Simulation summary

Formula, Symmetry, System, Theory, Result
barium digermanate, C2/c, -, HSE06, formation enthalpy -2.0 eV per atom
WFeIrRh, I-4m2, -, PET-OMat-S (machine-learned potential), formation enthalpy -0.2 eV per atom
LaAg4Zn2, I4/mmm, keeping the LaAg4Al2 lattice, r2SCAN, electrical resistivity at 300 K 26 μΩ·cm
Pt3B2, R-3c, -, PET-OMAD-S (machine-learned potential), atomic volume 12 A^3/atom